free-standing (111) slab of monoclinic (P21/c) Hf0.5Zr0.5O2 with 5 cation layers, alternating Hf/Zr layers, coverage of 1 H2O per 49 Å² surface cell on each side / one-shot HSE06 on r2SCAN+rVV10 orbitals and geometries (remark: this method missed its lab check; sensitive to the arrangement of H; the k-mesh can miss a band edge) / ionisation energy from the bulk band edge (face with the higher vacuum level) 7.83 eV / bulk-based ionization potential (IP) of the surface with lower E_vac 7.81 eV
freestanding HfO2 membrane with (111) faces and 5 cation layers, derived from the centrosymmetric Pbcn polymorph, Miller indices based on a 4.9 × 5.7 × 5.2 Å unit cell, relaxed in-plane lattice constants, areas taken before relaxation, unpassivated / r2SCAN+rVV10 (remark: not checked against measurements; the film left that phase as it relaxed, and what it became depends on the search; the k-mesh can miss a band edge) / VBM depth below the mean vacuum level of the two faces 7.25 eV / electron affinity χ (two-surface average) 2.66 eV / theoretical electronic band gap (counting any surface states) 4.58 eV